{"compound": "Si: the Si(001) surface with 1 F added and 3 Si removed, structure c247a9", "method": "PBEsol", "energy from the start [eV]": -0.60}